Cu5CdO6 (space group Cm) by PBEsol -> average Cu-site bond length (5 nearest neighbors) 2.077 Å